First-principles data

crystal	system	functional	remark	¹⁷O isotropic hyperfine coupling constant [MHz]	anisotropic ¹⁷O hyperfine coupling constant b (A∥ = a + 2b) [MHz]	electric quadrupole interaction constant eQV_zz/h of O-17 [MHz]	Voronoi spin population of the atom [electrons]
alpha-quartz SiO<sub>2</sub>	Cu–C defect pair (Cu<sub>i</sub>–C<sub>O</sub>), charge +1, spin 1, about C1 symmetry, nucleus: O with 2 Si at 1.60 to 1.62 Å, 2.84 Å from the atom with the most spin	PBEsol on HSE06 geometries	the ground state is unsure	-2.69	-2.67	-4.92	0.036